Calculated properties

r2SCAN+rVV10 run on half a monolayer of O in threefold-hollow sites on Mo(110), 2×1, band of the antisymmetric deformation of CH3 bonded to N (3 modes per cell) at the reacting site after the step SiMe3(NMe2) → SiMe3* + NMe2*, supercell cross-section 1.1 nm² (remark: not checked against measurements; the product may have lower forms) finished: IR band intensity per simulation cell (electric field along the surface normal) = 0.7 km/mol
RPBE//r2SCAN+rVV10 run on hydroxylated m-HfO2(001) with 7.6 bridging OH per nm², reaction O-H* + (O)2Zr(C5H5)(NMe2)* → (O)3Zr(C5H5)* + HNMe2 (later ligand exchange; following O-H* + ZrCp(NMe2)3 → O-Zr(C5H5)(NMe2)2* + HNMe2 and then O-H* + O-Zr(C5H5)(NMe2)2* → (O)2Zr(C5H5)(NMe2)* + HNMe2; the grafted Zr is bonded to three O of the surface), slab area 1.06 nm² per cell (remark: r2SCAN+rVV10 missed its lab check on barriers; a higher saddle may lie on the way; the path ends above the lowest product, and the step's own rise may be far lower) finished: maximum rise in energy from any state to a later one on the full reaction and desorption profile = 0.51 eV
HSE06 on r2SCAN geometries run on amorphous Ga-Zn oxide (Ga:Zn = 5:1), O atom (bonded to 2 Ga and 1 Zn; 3.49 Å from the defect) at an O vacancy (charge 0; the missing O was bonded to 3 Ga; nearest metals Ga at 1.5 Å, Ga at 1.6 Å, Ga at 2.3 Å, Ga at 3.4 Å and Ga at 3.4 Å) (remark: such values missed their lab check; a learned potential made the glass) finished: ¹⁷O quadrupole coupling constant (C_Q) = 4.45 MHz
GGA-PBEsol run on HfO2:(Al,H) in the polar Pca2₁ phase, 6.25% cation-site Al and 3.12% anion-site H, stress-free, one Hf30Al2O62H2 SQS, homogeneous ferroelectric reversal along the tetragonal-mediated path (remark: the same calculation in r2SCAN+rVV10 missed its lab check; the tetragonal structure is distorted; real films switch at far lower fields) finished: forward intrinsic coercive field (maximum-slope estimate from the switching path) = 16.3 MV/cm, intrinsic coercive field from max. dE/dP along the path, backward switching = 11.5 MV/cm
HSE run on hafnium zirconate (Pc, no. 7), Sc_Hf–Al_Zr pair, polar orthorhombic, layer-by-layer Hf/Zr ordering on (001), defect charge -1, total spin 1/2, defect point group ≈ C1 (remark: this charge is never the stable one) finished: total net spin on aluminum atoms = -0.01 electrons, total net spin on hafnium atoms = 0.00 electrons, total net spin on oxygen atoms = 1.03 electrons, total net spin on scandium atoms = -0.01 electrons, total net spin on zirconium atoms = -0.01 electrons
LAK on r2SCAN geometries run on InGaZnO4 (amorphous, low density, 4.75 g/cm³), metal with the most spin at an O vacancy holding one H (charge 0; with one electron trapped on metals) (remark: not checked against measurements; a learned potential made the glass; the isotropic part lacks core polarization; such forms are almost never the stable ones; some sites may ionize in a larger cell; some sites have a separate and much higher structure than the next lower charge's) finished: isotropic ¹¹⁵In hyperfine coupling, mean over 18 sites where that is In = 5948 MHz, minimum ¹¹⁵In a_iso across the 18 sites where that metal is indium = 2547 MHz, maximum isotropic ¹¹⁵In hyperfine coupling constant among 18 sites where that atom is In = 7918 MHz, 1σ scatter of the ¹¹⁵In Fermi contact term A_iso across 18 sites where that is In = 1603 MHz, a_iso(¹¹⁵In), mean of 10 sites with 3 O bonded = 6789 MHz, a_iso(¹¹⁵In), mean of 4 sites with 4 O bonded = 5648 MHz
LC-ωPBE-D3(BJ)/SMD//B3LYP-D4 run on aqueous-phase reaction of F⁻ with SiH2(SiH3)-SiH3 (Si cluster model) that breaks the Si-Si bond, 6 extra explicit H2O, [etchant] = 1 M, associative pathway (remark: this method missed its lab check; the change with temperature is unreliable) finished: common logarithm of the transition-state theory (TST) rate per bond per second in 1 molar etchant at 80 °C = -5.7
RPBE on rescaled r2SCAN geometries run on Ag (Fm-3m), free-standing 1.19 nm thick (111) film, 5 atomic layers, with 6.9 F atoms/nm² adsorbed in an ordered layer on the top face (remark: this method missed its lab check on elements' work functions) finished: electron work function W, mean of the top and bottom sides = 5.36 eV
GGA-PBEsol run on one Co atom adsorbed on two Ru monolayers grown pseudomorphically on Cu(111) (remark: the adatom is partly embedded, or the surface buckles under it; probably depends on the cell's size; the added element's arrangement is assumed) finished: nearest Ru neighbor distance at the minimum-energy binding site = 2.41 Å, perpendicular height over the clean surface's highest atom, in the most favorable site = 1.80 Å, Bader charge in the most favourable adsorption site = 0.18 e, magnitude of the Hirshfeld atomic spin population N↑ − N↓ of the adatom at the minimum-energy site = 1.79 μ_B
r2SCAN+rVV10 run on hydroxylated (101) face of α-cristobalite SiO2 with 4.9 OH nm⁻² present as single silanols, gain peak (mostly the O-H stretch of weakly hydrogen-bonded OH bonded to Si; the 2nd highest in wavenumber of 3 such) in the infrared difference spectrum (after less before, reacting groups only, field normal to the surface, 20 cm-1 line width) of the step O-MoOCl3* + H → O-MoOCl2* + HCl (earlier: MoOCl4 binds at O-H and loses Cl as HCl), supercell cross-section 1.6 nm² (remark: not checked against measurements; the product may have lower forms) finished: increase in infrared intensity per cell (equivalent single line of the same height) = 7.3 km/mol
r²SCAN run on amorphous oxide with a metal composition of In:Ga:Zn = 4:1:1, O atom (bonded to 1 In, 1 Ga and 1 Zn at 1.83 to 2.06 Å), pristine structure from quench run 7 (remark: such values missed their lab check; a learned potential made the glass) finished: ¹⁷O quadrupole coupling constant (C_Q) = 5.22 MHz, EFG tensor asymmetry = 0.41
optB88-vdW//rev-vdW-DF2 run on NH3 adsorbed on Ir(111) with a precoverage of 7.8 CO nm⁻², cell cross-section 1.03 nm^2 (remark: the same calculation in rev-vdW-DF2 missed its lab check on clean surfaces) finished: energy of adsorption (negative = exothermic) = -0.90 eV, change in adsorbate binding energy from the clean surface (positive = weakened, negative = strengthened) = 0.37 eV